Simulation summary

formula	space group	system	functional	remark	result
Sr2Zn2In2GaPb3	C2	-	PET-OMat-S (machine-learned potential)	-	volume per atom 29 Å³/atom
monoclinic Sc$_2$InYN$_4$	No. 12	-	GW (G0W0@r2SCAN)	-	calculated minimum direct band gap 2.139 eV
tetragonal AgCu$_2$AsTe$_4$	No. 121	-	HSE06 hybrid DFT	-	volume per atom 28 Å³/atom
orthorhombic LaCuHfS$_4$	No. 74	-	DFT (PBEsol)	-	modulus of rigidity (Hill average) 29.24 GPa; isotropic Young's modulus in the Voigt–Reuss–Hill (VRH) scheme 75.68 GPa; ν (Hill average) 0.294; longitudinal sound velocity v$_l$ (polycrystalline) 4.309 km s⁻¹; speed of sound (shear waves, polycrystal) 2.326 km s⁻¹; θ$_D$ from the mean sound velocity 274.4 K
L12 TiAl$_3$	-	-	r2SCAN meta-GGA	-	volume per atom 15 Å³/atom
hexagonal Mg$_3$AlB$_8$	No. 191	-	DFT (PBEsol)	-	C33 336.1 GPa; C44 71.21 GPa; ν (Hill average) 0.174; longitudinal sound velocity v$_l$ (polycrystalline) 11.07 km s⁻¹; speed of sound (shear waves, polycrystal) 6.952 km s⁻¹; θ$_D$ from the mean sound velocity 1089 K
orthorhombic TiZn$_5$	No. 65	with the lattice vectors of HfZn$_5$	r2SCAN meta-GGA	without LO-TO splitting	highest phonon wavenumber at q = 0 (without LO–TO splitting) 244 cm^-1
tetragonal BeCu$_2$Cl$_4$	No. 121	pressurized to 8 GPa	HSE03	-	calculated minimum direct band gap 4.049 eV
trigonal In$_2$AlAsSb$_2$	No. 156	(0001) plane strained biaxially by -1%	r2SCAN+SOC	-	strain-induced change in total energy 2.102 meV atom⁻¹; average in-plane stress (tensile positive) -1.100 GPa
wolframite-type ScTaO$_4$	-	uniaxially strained by -2% along [100]	r2SCAN meta-GGA	-	low-frequency dielectric constant 22
Ba2CuZn	R3m	at 1.5 GPa	HSE06 hybrid DFT	-	calculated energy band gap 0.0 eV
2H-TaSe$_2$	No. 194	uniaxially strained by +0.8% along [1$\bar{1}$00]	rev-vdW-DF2	without LO-TO splitting	highest phonon wavenumber at q = 0 (without LO–TO splitting) 257 cm^-1
trigonal VTiSiC$_3$	No. 156	pressurized to 1.5 GPa	DFT (PBEsol)	-	volume per atom 11 Å³/atom
orthorhombic Ga$_2$Al$_2$N$_3$Sb	No. 35	-	PET-OMAD-S (machine-learned potential)	without LO-TO splitting	highest phonon wavenumber at q = 0 (without LO–TO splitting) 535 cm^-1
orthorhombic Zn$_3$Se$_2$Te	No. 25	-	DFT-LDA	-	volume per atom 24 Å³/atom
Cu2Al2Se3Te	C2	-	PET-MAD-S 1.6 (machine-learned potential)	-	volume per atom 23 Å³/atom
wurtzite MgSe	No. 186	-4.5% biaxial strain in (10$\bar{1}$0), no Poisson relaxation	PET-OMat-S (machine-learned potential)	without LO-TO splitting	highest phonon wavenumber at q = 0 (without LO–TO splitting) 315 cm^-1
tetragonal MgAg$_2$GeSe$_4$	No. 82	uniaxially strained by -0.8% along [100]	B1WC	-	calculated energy band gap 1.5 eV
hexagonal Sc$_3$RhAl$_3$Sn$_2$	No. 189	-	DFT (PBEsol)	-	C33 173.6 GPa; C44 80.75 GPa; ν (Hill average) 0.233; longitudinal sound velocity v$_l$ (polycrystalline) 5.739 km s⁻¹; speed of sound (shear waves, polycrystal) 3.386 km s⁻¹; θ$_D$ from the mean sound velocity 418.2 K
Sc2AsSe	C2/m	-	HSE06 hybrid DFT	-	DOS near E$_F$ (about ±0.4 eV) 0.348 states/eV per atom
trigonal RuIr$_2$Si$_2$	No. 164	-	vdW-DF-cx	-	DOS near E$_F$ (about ±0.2 eV) 0.562 states/eV per atom
trigonal TaNbVN$_3$	No. 143	-	PET-OMat-S (machine-learned potential)	without LO-TO splitting	highest phonon wavenumber at q = 0 (without LO–TO splitting) 664 cm^-1
Hg3Al3Sb3SO2	Cm	-	HSE06 hybrid DFT	-	volume per atom 27 Å³/atom
chalcopyrite MgSnAs$_2$	No. 122	with the lattice vectors of CdSnAs$_2$	DFT-LDA	-	calculated energy band gap 0.3 eV